beta-Li3Sb, (110) surface, 9.2-Å-thick slab by GGA-PBEsol -> E_vac − E_VBM 3.79 eV [observed: Li3Sb (α, Na3As type, P63/mmc): ionisation energy 3.9 eV (photoemissive threshold)]
SnSi2 (C2/m, No. 12), (100) surface, 6.2 Å layer with hydrogen surface passivation by revPBE -> E_vac − E_VBM 4.77 eV
CdZnO2 (P3m1, No. 156), (11-20) surface, 10.1-Å-thick slab by r²SCAN -> E_vac − E_VBM 5.79 eV
GeSb2SeTe3 (Cm, No. 8), ultrathin sheet, 1 ML by r2SCAN+rVV10 (remark: doubtful) -> E_vac − E_VBM 4.87 eV